crystal, space group, case, functional, remark, result
WTe₂, P6̄m2, (0001)-plane biaxial strain: -1%, HSE03, -, calculated lowest direct band-gap energy E_dir 1.381 eV
SrV3O8, P21/m, -, DFT-r2SCAN, doubtful, hole eff. mass (directional harmonic avg.) 1.956 mₑ
MgAu₈, I4/mmm, -, EAM (force field), -, modulus of rigidity (Hill average) 26.11 GPa; VRH Young's modulus 73.79 GPa; second-order elastic constant C11 181.0 GPa; second-order elastic constant C12 105.2 GPa; second-order elastic constant C13 134.7 GPa; second-order elastic constant C33 164.0 GPa
SrCaMo2O8, I-4, -, DFT-r2SCAN, -, formation energy -2.80 eV/atom
AgCu₄In₃, P3m1, -, DFT-PBEsol, -, V/N 16.8 A^3/atom
In₂SeS, P2₁/m, -, DFT (LDA), -, electron effective mass m* 0.09 mₑ
HgZn₆S₇, R3m, -, PET-OMat-S (machine-learned potential), -, V/N 21.1 A^3/atom
BaCa₂Pb, Cmcm, -, DFT-HSE06, -, bulk modulus K 22 GPa
YTiH₆, Fm3̄m, -, SevenNet-l3i5 (machine-learned potential), -, formation energy -0.09 eV/atom
MnFeCoNi₉, P4mm, -, DFT-PBEsol, -, N(E) within ~0.4 eV of E_F 1.077 states/eV per atom; spin polarization around the Fermi energy -49.67 %; maximum local spin moment 3.219 μ_B
Hg₂PbSiAs₄, I4̄2m, -, DFT-HSE06, -, calculated electronic band gap 0.00 eV
Fe₅MnNi₆, Immm, -, DFT-r2SCAN, -, calculated electronic band gap 0.00 eV